DFT results

At the r2SCAN meta-GGA level, BaMg<sub>5</sub>Au<sub>3</sub> in No. 63 shows a density ρ of 6.62 g/cm3, a decomposition energy (negative if stable) of 21 meV per atom, a cohesive energy of the solid of 2.85 eV atom⁻¹ and a DOS at the Fermi level of 0.53 per eV per atom.
According to an independent-particle absorption spectrum (r2SCAN+U, shifted to HSE06's gap), hexagonal FeInO3 in P63/mmc (gap: HSE06, wavelength: 589, thickness: 200) has a calculated offset of the absorption edge above E<sub>g</sub> of 0.10 eV, an optical constant n at 589 nm of 2.20 and a birefringence at 589 nm of 0.039.
At the r2SCAN meta-GGA level, Mo2B3 in Cmcm shows a shear modulus μ of 178 GPa and a Young's modulus of 451 GPa.
According to PBEsol, for the best-conducting or the mean polarisation, Ta<sub>6</sub>Nb<sub>5</sub>Rh in No. 71 (wavelength: 633, thickness: 10) (remark: above a zero of ε1 at 4.05 eV that is too damped to count) has a lowest plasmon energy for the most conductive or the average polarisation of 13.89 eV.